Q: What does transition-state theory on HSE06-D3(BJ)//r2SCAN+rVV10 with a ωB97M-V cluster correction give for the etch step (*Ge)GeH2Cl + HCl(g) → *GeH + GeH2Cl2(g) (HCl breaking the last Ge-Ge back bond) on Ge(111), with one H on each top Ge atom (1.25 nm² cell) (remark: r2SCAN+rVV10 missed its lab check on barriers)?
A: The base-10 logarithm of the reaction rate in s⁻¹ per unoccupied site, starting from the gaseous reactant at 1 Torr and 25 °C is -24.9, the base-10 logarithm of the reaction rate in s⁻¹ per unoccupied site, starting from the gaseous reactant at 1 Torr and 250 °C is -12.9, the base-10 logarithm of the reaction rate in s⁻¹ per unoccupied site, starting from the gaseous reactant at 1 Torr and 600 °C is -6.3, the log base 10 of the per-second reaction rate constant of the adsorbed species at 25 °C is -18.9 and the log base 10 of the per-second reaction rate constant of the adsorbed species at 250 °C is -5.5.

Q: What does transition-state theory on RPBE//r2SCAN+rVV10 give for the reaction AlCH3(g) + H* → AlH(CH3)* (insertion in a surface bond) at a surface C atom at a step's edge on H-covered 4H-SiC(0001) with bilayer steps (2.62 nm² cell) (remark: not checked against measurements; a barrierless path may exist)?
A: The log₁₀ of the rate of crossing the barrier from the gas, per free site, in s⁻¹, at p = 1 Torr and T = 1100 °C is -1.3, the log₁₀ of the rate of crossing the barrier from the gas, per free site, in s⁻¹, at p = 1 Torr and T = 1350 °C is -0.5 and the log₁₀ of the rate of crossing the barrier from the gas, per free site, in s⁻¹, at p = 1 Torr and T = 1600 °C is 0.2.